{"formula": "AcRe2O8Br", "sg": "C2/m", "xc": "r2SCAN", "electrons per atom (filled shells, O 2p)": 4.6, "band centre from the valence band top (filled shells, O 2p) [eV]": -3.07, "electrons per atom (filled shells, Br 4p)": 5.4, "band centre from the valence band top (filled shells, Br 4p) [eV]": -0.26}
{"formula": "C12H30O24Sm2", "sg": "No. 2", "xc": "r2SCAN+rVV10", "electron mass (along a) [m_e]": 3.0}
{"formula": "Ni4Si", "sg": "No. 87", "xc": "r2SCAN", "plasma frequency [eV]": 4.49, "rms Fermi velocity [×10⁵ m/s]": 3.06, "resistivity times mean free path [×10⁻¹⁶ Ω m²]": 8.15, "lowest plasma frequency [eV]": 4.14, "highest plasma frequency [eV]": 4.65, "resistivity times mean free path along best axis [×10⁻¹⁶ Ω m²]": 7.85}
{"formula": "Zr2Zn3In", "sg": "No. 69", "xc": "r2SCAN", "shear modulus [GPa]": 72.1, "Young's modulus [GPa]": 177, "Poisson ratio": 0.23, "density [g/cm³]": 7.47, "hydrostatic bulk modulus [GPa]": 108, "universal anisotropy index": 0.13}